Calculated properties

At the PBEsol level, a neutral oxygen vacancy (3-fold site) in BaScP2O8 [#164] (36-atom cell) shows a DOS near E_F (about ±0.4 eV) of 0.510 states/eV per atom.